HSE06 hybrid DFT run on LaAg₂Al₂ (space group I4/mmm), biaxial ε∥ = -1.5%, (110) plane finished: theoretical bandgap energy = 0.00 eV